Calculated properties

- (100) Ni₂₀AlB₁₄ surface in Fm-3m, terminated by B over 4 B: DFT (r2SCAN) scalar surface stress ½ Tr f (positive if tensile) 4.2 N/m
- (10-10) Ta₄AlC₃ MAX phase surface, terminated by Ta₂AlC₂ over Ta₄C₂: DFT (r2SCAN) scalar surface stress ½ Tr f (positive if tensile) 1.5 N/m
- (011) MoRu₆Al₅ surface in Immm, terminated by a half-occupied layer of Al over Ru, Al, Ru, Al, Ru and Mo: DFT (r2SCAN) scalar surface stress ½ Tr f (positive if tensile) 1.5 N/m
- marcasite FeTe2 in Pnnm, (100) surface, ending in Te over Fe: DFT (r2SCAN) scalar surface stress ½ Tr f (positive if tensile) 1.2 N/m